First-principles data

crystal, space group, system, functional, remark, result, experimental value
scheelite-type MoO₄Sr, -, -, DFT-r2SCAN, -, mean electron effective mass 2.48 electron masses, -
CoFeMn₁₀, "Cmmm, orthorhombic", (1+1) SL, DFT-PBEsol, doubtful, volume 10.6 Å³ per atom, -
MnO₂S₂Sr₂Zn, "P3m1, trigonal", -, DFT-PBEsol, -, reflectance at 589 nm 18.13 %; refractive index at 589 nm 2.479; extinction coefficient at 589 nm 0.086; refractive index at 193 nm 2.236; extinction coefficient at 193 nm 1.415, -
SnAu, P6/mmm, 4 + 4 superlattice, DFT (LDA), -, density of states within about 0.4 eV of the Fermi level 0.395 states/eV per atom, -
rock-salt MgSe, "Fm3̄m, cubic", -, rSCAN, -, theoretical band gap 2.40 eV, "MgSe (zincblende, F-43m): band gap = 4.0 eV"
Co₂Ta₂TiZr, "Cmme, orthorhombic", (2+2) SL, DFT-r2SCAN, -, formation energy -0.17 eV per atom, -
RbBaP, F-43m, -, DFT-r2SCAN, -, mean electron effective mass 0.27 electron masses, -
MoS₃SeTa, "Pmc2₁, orthorhombic", -, r2SCAN+rVV10, -, lattice constant a 3.294 Å; lattice constant b 5.711 Å; lattice constant c 12.49 Å; density 6.388 g/cm³; mean distance to the nearest neighbour 2.445 Å; mean distance from Mo to its 6 nearest neighbours 2.462 Å, -